First-principles data

| Formula | Space group | Case | Method | Remark | θD^el [K] |
|---|---|---|---|---|---|
| ordered Si0.5Ge0.5Te0.5S1.5 | No. 1 | 1:1 superlattice | PET-MAD-S 1.6+D3(BJ) (machine-learned potential) | - | 240.2 |
| Ti2PdPtGeSi | Pmm2 | 1 + 1 superlattice | PET-MAD-S 1.6+D3(BJ) (machine-learned potential) | - | 363.7 |
| CuAu-ordered In0.5Ga0.5Sb | - | 1:1 superlattice | PBE | doubtful | 202.2 |
| Sn2Si2CGe3 | No. 25 | - | MACE-MPA-0 (machine-learned potential) | - | 221.7 |
| Ga3AlN2Sb2 | Cm | - | MACE-MPA-0 (machine-learned potential) | - | 217.3 |
| Ta2MoWCN | Pm | 1 + 1 superlattice | PET-MAD-S 1.6 (machine-learned potential) | - | 365.0 |
| ordered Sr0.5Ca0.5H2 | No. 129 | 2:2 superlattice | PBE | - | 452.7 |
| ordered Al0.5Ga0.5P | No. 115 | 1:1 superlattice | MACE-MPA-0+D3(BJ) (machine-learned potential) | - | 439.7 |
| PdAuSn4Bi4 | No. 5 | 1:1 superlattice | MACE-MPA-0 (machine-learned potential) | - | 110.1 |
| ordered In0.5Al0.25Ga0.25As0.25Sb0.75 | No. 6 | 2:2 superlattice | MACE-MPA-0+D3(BJ) (machine-learned potential) | - | 213.9 |
| PdCoSi2 | No. 26 | - | PET-OMat-S (machine-learned potential) | - | 475.0 |
| In6PNAs4 | No. 25 | 1:1 superlattice | PBEsol | doubtful | 256.7 |
| ordered Ti2Al0.5In0.5N | No. 187 | 1:1 superlattice | PET-MAD-S 1.6 (machine-learned potential) | - | 601.0 |
| AlGaNP | Pm | 1 + 1 superlattice | PET-MAD-S 1.6 (machine-learned potential) | - | 546.6 |
| AgCuIn2Se2S2 | No. 5 | 1:1 superlattice | PET-OMat-S (machine-learned potential) | - | 214.3 |
| MgSiS3 | No. 9 | - | PBEsol | - | 297.4 |